{"formula": "orthorhombic Be4S3Te", "sg": "Pmn21", "xc": "HSE06", "hole Fermi surface complexity factor (HSE06)": 1.2, "smallest principal hole effective mass (HSE06) [m₀]": 0.31, "maximum effective mass of holes over all directions with the HSE06 hybrid functional [m₀]": 1.37, "minimum vertical separation between the two highest valence bands near the VBM (HSE06) [eV]": 0.17, "assured p-type complexity factor at the HSE06 level": 1.2, "assured m*_DOS,h (HSE06) [m₀]": 0.73}
{"formula": "orthorhombic AgAl3P2S2", "sg": "Pmc21", "xc": "HSE06", "hole Fermi surface complexity factor (HSE06)": 1.8, "smallest principal hole effective mass (HSE06) [m₀]": 0.41, "maximum effective mass of holes over all directions with the HSE06 hybrid functional [m₀]": 13.49, "minimum vertical separation between the two highest valence bands near the VBM (HSE06) [eV]": 0.08, "assured p-type complexity factor at the HSE06 level": 1.8, "assured m*_DOS,h (HSE06) [m₀]": 1.50}
{"formula": "cubic Mg6N2PSb", "sg": "Fm-3m", "xc": "HSE06", "hole Fermi surface complexity factor (HSE06)": 1.8, "smallest principal hole effective mass (HSE06) [m₀]": 0.49, "maximum effective mass of holes over all directions with the HSE06 hybrid functional [m₀]": 0.49, "minimum vertical separation between the two highest valence bands near the VBM (HSE06) [eV]": 0.00, "assured p-type complexity factor at the HSE06 level": 1.8, "assured m*_DOS,h (HSE06) [m₀]": 0.72}
{"formula": "orthorhombic zinc beryllium selenide ZnBe3Se4", "sg": "Amm2", "xc": "HSE06", "hole Fermi surface complexity factor (HSE06)": 1.2, "smallest principal hole effective mass (HSE06) [m₀]": 0.26, "maximum effective mass of holes over all directions with the HSE06 hybrid functional [m₀]": 1.49, "minimum vertical separation between the two highest valence bands near the VBM (HSE06) [eV]": 0.07, "assured p-type complexity factor at the HSE06 level": 1.2, "assured m*_DOS,h (HSE06) [m₀]": 0.56}
{"formula": "tetragonal calcium aluminum telluride CaAl2Te4", "sg": "I422", "xc": "HSE06", "hole Fermi surface complexity factor (HSE06)": 2.7, "smallest principal hole effective mass (HSE06) [m₀]": 0.27, "maximum effective mass of holes over all directions with the HSE06 hybrid functional [m₀]": 0.99, "minimum vertical separation between the two highest valence bands near the VBM (HSE06) [eV]": 0.17, "assured p-type complexity factor at the HSE06 level": 2.7, "assured m*_DOS,h (HSE06) [m₀]": 1.00}
{"formula": "MgBe2N2", "sg": "P-3m1", "xc": "HSE06", "hole Fermi surface complexity factor (HSE06)": 1.7, "smallest principal hole effective mass (HSE06) [m₀]": 1.02, "maximum effective mass of holes over all directions with the HSE06 hybrid functional [m₀]": 2.73, "minimum vertical separation between the two highest valence bands near the VBM (HSE06) [eV]": 0.01, "assured p-type complexity factor at the HSE06 level": 1.7, "assured m*_DOS,h (HSE06) [m₀]": 1.85}
{"formula": "tetragonal copper beryllium tin selenide Cu2BeSnSe4", "sg": "I-4", "xc": "HSE06", "hole Fermi surface complexity factor (HSE06)": 1.4, "smallest principal hole effective mass (HSE06) [m₀]": 0.63, "maximum effective mass of holes over all directions with the HSE06 hybrid functional [m₀]": 0.78, "minimum vertical separation between the two highest valence bands near the VBM (HSE06) [eV]": 0.00, "assured p-type complexity factor at the HSE06 level": 1.4, "assured m*_DOS,h (HSE06) [m₀]": 0.92}
{"formula": "AgMgBeAlTe4", "sg": "P3m1", "xc": "HSE06", "hole Fermi surface complexity factor (HSE06)": 1.6, "smallest principal hole effective mass (HSE06) [m₀]": 0.37, "maximum effective mass of holes over all directions with the HSE06 hybrid functional [m₀]": 27.28, "minimum vertical separation between the two highest valence bands near the VBM (HSE06) [eV]": 0.43, "assured p-type complexity factor at the HSE06 level": 1.6, "assured m*_DOS,h (HSE06) [m₀]": 0.75}
{"formula": "hexagonal ClMgSbSr", "sg": "P63mc", "xc": "HSE06", "hole Fermi surface complexity factor (HSE06)": 1.8, "smallest principal hole effective mass (HSE06) [m₀]": 0.29, "maximum effective mass of holes over all directions with the HSE06 hybrid functional [m₀]": 4.16, "minimum vertical separation between the two highest valence bands near the VBM (HSE06) [eV]": 0.00, "assured p-type complexity factor at the HSE06 level": 1.8, "assured m*_DOS,h (HSE06) [m₀]": 0.61}
{"formula": "zincblende BeSe", "sg": "F-43m", "xc": "HSE06", "hole Fermi surface complexity factor (HSE06)": 2.1, "smallest principal hole effective mass (HSE06) [m₀]": 0.54, "maximum effective mass of holes over all directions with the HSE06 hybrid functional [m₀]": 0.54, "minimum vertical separation between the two highest valence bands near the VBM (HSE06) [eV]": 0.00, "assured p-type complexity factor at the HSE06 level": 2.1, "assured m*_DOS,h (HSE06) [m₀]": 0.90}
{"formula": "cubic cadmium zinc selenide CdZn7Se8", "sg": "F-43m", "xc": "HSE06", "hole Fermi surface complexity factor (HSE06)": 1.9, "smallest principal hole effective mass (HSE06) [m₀]": 0.71, "maximum effective mass of holes over all directions with the HSE06 hybrid functional [m₀]": 0.71, "minimum vertical separation between the two highest valence bands near the VBM (HSE06) [eV]": 0.00, "assured p-type complexity factor at the HSE06 level": 1.9, "assured m*_DOS,h (HSE06) [m₀]": 1.09}
{"formula": "tetragonal AgAlBeMgSe4", "sg": "I-4", "xc": "HSE06", "hole Fermi surface complexity factor (HSE06)": 1.3, "smallest principal hole effective mass (HSE06) [m₀]": 1.17, "maximum effective mass of holes over all directions with the HSE06 hybrid functional [m₀]": 1.20, "minimum vertical separation between the two highest valence bands near the VBM (HSE06) [eV]": 0.01, "assured p-type complexity factor at the HSE06 level": 1.3, "assured m*_DOS,h (HSE06) [m₀]": 1.41}
{"formula": "BaH2", "sg": "Fm-3m", "xc": "HSE06", "hole Fermi surface complexity factor (HSE06)": 0.9, "smallest principal hole effective mass (HSE06) [m₀]": 0.45, "maximum effective mass of holes over all directions with the HSE06 hybrid functional [m₀]": 0.45, "assured p-type complexity factor at the HSE06 level": 0.9, "assured m*_DOS,h (HSE06) [m₀]": 0.43}